Q: What does r²SCAN with the gap of HSE06, with independent particles give for ZnBeTe$_2$ (Pca2$_1$)?
A: The highest principal refractive index at 633 nm is 2.84.

Task: estimate the r²SCAN with the gap of HSE06, with independent particles result for ZnBe$_3$Te$_4$ (Pmn2$_1$).
Answer: highest principal refractive index at 633 nm 2.80

Task: estimate the r²SCAN with the gap of HSE06, with independent particles result for AgThNTe (P4/nmm).
Answer: highest principal refractive index at 633 nm 3.40

Q: What does r²SCAN with the gap of HSE06, with independent particles give for koechlinite (Bi$_2$MoO$_6$)?
A: The highest principal refractive index at 633 nm is 2.52.

Q: What does r²SCAN with the gap of HSE06, with independent particles give for ZnAlSbTe (Pca2$_1$)?
A: The highest principal refractive index at 633 nm is 3.26.